Computed values

compound & method & volume added by the dopant [Å³] & energy left once the dopant is taken out [eV] & volume change left once the dopant is taken out, in size [Å³] \\
\hline
P-for-Si substitution in layer 1 of a-Ti$_{0.50}$Si$_{0.50}$/Si interface sample 7 (site 3, NN: 4 Ti + 2 Si) & r2SCAN & -0.744 & 0.00048 & 0.098 \\
Ga for Si in plane 3 (site 4, with 4 Si as neighbours) at a contact of amorphous Ti0.50Si0.50 on Si, sample 14 & r2SCAN & 1.14 & 0.00019 & 0.16 \\